Simulation summary

GGA-PBEsol run on Zn₃Cd₃S₂Se₄ (space group P3m1, trigonal) finished: lowest zone-center optical phonon frequency (negative if imaginary) = 24.68 cm-1